Computed values

Compound  Symmetry  System  Functional  Remark  d_min(Si–As), q = +4 [angstrom]
Ga7AlAs8  #216  silicon at an interstitial site, chemically ordered alloy  DFT-r2SCAN  the guest may have taken a host atom's site  2.37